First-principles data

sublimation Ga2(tBu)4(C2H4N)2(s) → Ga2(tBu)4(C2H4N)2(g) (C2H4N has SMILES [CH-]=NC), 2 formula units per primitive cell of the P21/c molecular crystal
functional: r²SCAN+rVV10//rev-vdW-DF2
remark: the same calculation in rev-vdW-DF2 missed its lab check on differences between like compounds
energy of sublimation in the static-lattice approximation: 138.9 kJ/mol
estimated sublimation enthalpy ΔH_sub at 298 K (static ΔE_sub − 2RT): 133.9 kJ/mol

gas-phase reaction SiCpF3 → SiF3 + Cp
functional: ωB97M(2)//PBE0-D3(BJ)
remark: not checked against measurements
bond-breaking enthalpy at 298 K: 347.4 kJ/mol